With HSE06, we obtain for O_i near the SiO2/Si0.75Ge0.25(110) interface, Si0.75Ge0.25 strained to Si (9.2 Å into the Si0.75Ge0.25 from interface 2, bonded to 2 Si at charge 0) (remark: one site in one model; shallow levels aren't counted) a thermodynamically stable charge state for all Fermi levels in the Si0.75Ge0.25 gap of 0.00 e.